rhombohedral Zn2Au2Pd (#166) by PBEsol -> minimum optical phonon frequency ω_min at the Γ point (imaginary modes negative) 96.83 cm⁻¹
rhombohedral CrSb3S8 (#166) by rVV10 -> minimum optical phonon frequency ω_min at the Γ point (imaginary modes negative) 60.36 cm⁻¹
tetragonal HfTe4 (#124) by PET-OMat-S (machine-learned potential) -> minimum optical phonon frequency ω_min at the Γ point (imaginary modes negative) 55.82 cm⁻¹
tetragonal ordered Cd0.6Zn0.4Se0.2Te0.8 (#119) by Stillinger-Weber (force field) -> minimum optical phonon frequency ω_min at the Γ point (imaginary modes negative) 44.63 cm⁻¹
tetragonal AlNaPo2 (#140) by PET-MAD-S 1.6+D3(BJ) (machine-learned potential) -> minimum optical phonon frequency ω_min at the Γ point (imaginary modes negative) 53.75 cm⁻¹
hexagonal Co3La3Sb (#176) by SevenNet-0 (machine-learned potential) -> minimum optical phonon frequency ω_min at the Γ point (imaginary modes negative) 38.84 cm⁻¹
rhombohedral W5Nb2 (#166) by PBEsol -> minimum optical phonon frequency ω_min at the Γ point (imaginary modes negative) 140.3 cm⁻¹
monoclinic Sc4YN5 (#12) by MACE-MPA-0 (machine-learned potential) -> minimum optical phonon frequency ω_min at the Γ point (imaginary modes negative) 166.9 cm⁻¹
tetragonal Zn2AgY3 (#123) by PET-OMAD-S (machine-learned potential) -> minimum optical phonon frequency ω_min at the Γ point (imaginary modes negative) 71.63 cm⁻¹
tetragonal Ga3PdIr2 (#123) by PET-OMat-S (machine-learned potential) -> minimum optical phonon frequency ω_min at the Γ point (imaginary modes negative) 46.64 cm⁻¹
trigonal Sn2AgAuCo (#156) by SevenNet-0 (machine-learned potential) (remark: doubtful: it relaxed to a cell whose proportions differ from the given one's by over 8%) -> minimum optical phonon frequency ω_min at the Γ point (imaginary modes negative) 48.83 cm⁻¹
orthorhombic AlGa4La (#63) by SevenNet-0 (machine-learned potential) -> minimum optical phonon frequency ω_min at the Γ point (imaginary modes negative) 28.89 cm⁻¹